Calculated properties

When scheelite-type KTcO4 [I41/a] is calculated with GGA-PBE, the lattice constant a is 5.786 Å, the lattice constant c is 13.10 Å, the density is 3.044 g/cm³, the mean distance to the nearest neighbour is 1.920 Å, the shortest distance from K to its first shell of neighbours is 2.882 Å and the longest distance from K to its first shell of neighbours is 2.947 Å. In experiments on it, a = 5.63, c = 12.867 Å (scheelite). When the yttrium scandium nickel antimonide Y3ScNi4Sb4 [P-43m] is calculated with MACE-MPA-0 (machine-learned potential), the shear modulus (Hill average) is 57.17 GPa, the Young's modulus (Hill average) is 143.7 GPa, the elastic constant C11 is 184.2 GPa, the elastic constant C12 is 55.70 GPa, the elastic constant C44 is 52.88 GPa and the Poisson's ratio (Hill average) is 0.257. We ran GGA-PBE on GeSi2O6 [C2] (-1.2% uniaxial strain along [100]) (remark: doubtful) and found that its hole mass (harmonic mean over directions) is 3.594 m_e. When SiO2 [P6222] is calculated with non-SCC DFTB (tight binding), the energy relative to the P6422 structure is 0.00 meV/atom. When Ba2FeNbO6 [P4/mmm] (-1.6% biaxial strain in the (110) plane) is calculated with GGA-PBE, the density of states within about 0.2 eV of the Fermi level is 0.217 states/eV per atom, the spin polarisation near the Fermi level is -47.13 %, the largest spin moment on one atom is 3.805 μB, the energy relative to the unstrained cell is 5.787 meV/atom and the mean in-plane stress, positive in tension is -4.279 GPa. When Zr3Mn8Zn intermetallic [Cm] is calculated with GGA-PBE, the net magnetic moment is 0.0 μB per atom. When AuHO [Aem2] ((100) plane strained biaxially by -1.6%) is calculated with PBE+D3(BJ) (remark: doubtful), the lattice constant a is 4.154 Å, the lattice constant b is 6.405 Å and the strain normal to the (100) plane is 1.419 %. When rock-salt SrO [Fm-3m] is calculated with DFT-LDA, the calculated band gap is 3.1 eV. As measured, it has a band gap of 5.8 eV. When the indium aluminum vanadium oxide InAlV2O8 [P-3m1] is calculated with PBE+U, the formation energy is -2.4 eV per atom. When the strontium titanium niobium oxide Sr2TiNbO6 [P4/mmm] is calculated with GGA-PBEsol, the volume is 12 Å³ per atom. We ran GGA-PBE on ZrTiGe4O12 [C2] (+3.6% shear strain between [001] and [010]) (remark: doubtful) and found that its mean electron effective mass is 1.72 electron masses. When hexagonal diamond Si ((10-10) plane strained biaxially by +0.5%) is calculated with GGA-PBE, the lattice constant c is 6.394 Å, the density is 2.267 g/cm³, the mean distance to the nearest neighbour is 2.364 Å, the shortest distance from Si to its first shell of neighbours is 2.364 Å, the longest distance from Si to its first shell of neighbours is 2.390 Å and the strain normal to the (10-10) plane is -0.223 %. In experiments on unstrained Si (Fd-3m), the density is 2.33 g/cm³ (bulk). In experiments on unstrained Si (δ-Si, α-La type, P63/mmc), a = 3.8, c = 6.28 Å (decompressed from β-Si). We ran Stillinger-Weber (force field) on Hg2SSe [P3m1] ((0001) plane strained biaxially by -1%) and found that its energy relative to the unstrained cell is 1.662 meV/atom and its mean in-plane stress, positive in tension is -1.008 GPa. We ran r2SCAN+D3(BJ) on In2Al2N3Sb [P3m1] (at 1 GPa) and found that its lattice constant a is 3.202 Å, its lattice constant c is 14.55 Å, its density is 5.750 g/cm³, its mean distance to the nearest neighbour is 2.069 Å, its shortest distance from Al to its first shell of neighbours is 1.870 Å and its longest distance from Al to its first shell of neighbours is 1.928 Å. We ran vdW-DF-cx on InGa3S4 [P3m1] and found that its hole mass (harmonic mean over directions) is 0.425 m_e. We ran optB86b-vdW on Pb2TiHfO6 [Amm2] and found that its hole mass (harmonic mean over directions) is 0.566 m_e. When HfZrO4 [P-4m2] (+1.6% biaxial strain in the (110) plane, other dimensions held) is calculated with GGA-PBEsol, the lowest optical phonon at the zone centre (negative if imaginary) is 51.24 cm⁻¹ and the mean electronic relative permittivity is 5.332. When NaIn2 intermetallic [I4/mmm] is calculated with WC, the density of states within about 0.2 eV of the Fermi level is 0.320 states/eV per atom and the mean Fermi velocity is 9.190 10⁵ m/s. When Hf2WNbO8 [Cmmm] is calculated with GGA-PBEsol (remark: doubtful: it includes the strain energy of another functional's geometry), the formation energy is -2.9 eV per atom. When BaPbZr2O6 [Amm2] (-2.4% biaxial strain in the (001) plane) is calculated with GGA-PBEsol, the lattice constant a is 4.058 Å, the lattice constant b is 8.156 Å, the lattice constant c is 8.598 Å, the density is 7.269 g/cm³, the mean distance to the nearest neighbour is 2.144 Å and the shortest distance from O to its first shell of neighbours is 1.995 Å. When a 2D form of NiPS3 is calculated with r2SCAN meta-GGA (remark: doubtful), the lowest optical phonon at the zone centre (negative if imaginary) is 101.8 cm⁻¹. We ran r2SCAN meta-GGA on SiGe [P63/mmc] and found that its mean Fermi velocity is 12.11 10⁵ m/s and its energy relative to the P-6m2 structure is 453.5 meV/atom. When CoAg [P-6m2] is calculated with GGA-PBEsol, the formation energy is 0.5 eV per atom. We ran EAM (force field) on WMo intermetallic [Cmme] (at a pressure of 6 GPa) (remark: without LO-TO splitting) and found that its highest zone-center phonon frequency is 280 cm⁻¹. When the tungsten molybdenum silicide W2MoSi6 [C222] (under +3% shear between [001] and [010]) is calculated with GGA-PBEsol, the mean distance to the nearest neighbour is 2.545 Å, the shortest distance from Si to its first shell of neighbours is 2.541 Å and the longest distance from Si to its first shell of neighbours is 2.675 Å. When a 2D form of Sb2AsPO8 is calculated with GGA-PBEsol (remark: doubtful), the electron affinity is 3.2 eV. When the rubidium platinum palladium fluoride Rb4PtPdF12 [R-3m] is calculated with HSE06 hybrid DFT, the calculated smallest direct gap is 3.576 eV. When the indium gallium nitride InGaN2 [Cm] is calculated with DFT-LDA, the volume is 13 Å³ per atom. When As2Se3 [C2/m] ((100) plane strained biaxially by +1.5%) is calculated with MACE-MPA-0+D3(BJ) (machine-learned potential), the energy relative to the unstrained cell is 2.289 meV/atom and the mean in-plane stress, positive in tension is 0.980 GPa. When NbMoPt2 [Pm] (+1% biaxial strain in the (001) plane) is calculated with GGA-PBEsol, the volume is 16 Å³ per atom. When fergusonite NbYO4 [C2/c] (-2.4% uniaxial deformation along [100]) is calculated with GGA-PBEsol, the energy relative to the unstrained cell is 3.968 meV/atom and the uniaxial stress, positive in tension is -4.495 GPa. We ran PBE+U on the rubidium gadolinium silver chloride Rb2GdAgCl6 [Fm-3m] and found that its largest spin moment on one atom is 6.850 μB.